First-principles data

Al2 Ga1 Mo1 Sc2 (No. 12)
functional: SCAN
theoretical Eg: 0.00 eV